First-principles data

compound, space group, system, theory, remark, result
monoclinic TlCu3Se2, C2/m, "element: Cu, temperature: 600, vacancies: 0", "PET-MAD corrected by r2SCAN, by classical dynamics", -, "log Cu tracer diffusivity (or upper bound) in the defect-free crystal at 600 K -6.50 log₁₀ of cm²/s; log10 partial ionic conductivity of copper at 600 K with no defects introduced (DFT-corrected force-field MD, value or upper bound) -1.33 S/cm"
triclinic CsCuZrBr6, P1, "element: Cu, temperature: 600, vacancies: 0", "PET-MAD corrected by r2SCAN+rVV10, by classical dynamics", an upper limit, "log Cu tracer diffusivity (or upper bound) in the defect-free crystal at 600 K -5.78 log₁₀ of cm²/s; log10 partial ionic conductivity of copper at 600 K with no defects introduced (DFT-corrected force-field MD, value or upper bound) -1.58 S/cm"
KCuSc2Te4, R3m, "element: Cu, temperature: 600, vacancies: 0", "PET-MAD corrected by r2SCAN+rVV10, by classical dynamics", an upper limit, "log Cu tracer diffusivity (or upper bound) in the defect-free crystal at 600 K -6.41 log₁₀ of cm²/s; log10 partial ionic conductivity of copper at 600 K with no defects introduced (DFT-corrected force-field MD, value or upper bound) -2.30 S/cm"
monoclinic TlBi2CuS4, Cm, "element: Cu, temperature: 600, vacancies: 0", "PET-MAD corrected by r2SCAN, by classical dynamics", -, "log Cu tracer diffusivity (or upper bound) in the defect-free crystal at 600 K -5.42 log₁₀ of cm²/s; log10 partial ionic conductivity of copper at 600 K with no defects introduced (DFT-corrected force-field MD, value or upper bound) -1.15 S/cm; Ea for Cu diffusion (perfect lattice, DFT-corrected MLIP-MD) 0.21 eV"
wurtzstannite CZGS, -, -, "PET-MAD corrected by r2SCAN, by classical dynamics", an upper limit, "log Cu tracer diffusivity (or upper bound) in the defect-free crystal at 600 K -8.36 log₁₀ of cm²/s; log10 partial ionic conductivity of copper at 600 K with no defects introduced (DFT-corrected force-field MD, value or upper bound) -3.74 S/cm"